Computed values

When Co$_{2}$Cs$_{4}$Se$_{3}$SF$_{2}$ (Cm) is calculated with r2SCAN, the energy of mixing from Cs2CoS2F and Cs2CoSe2F in the P-3m1 structure is 3.599 meV/atom.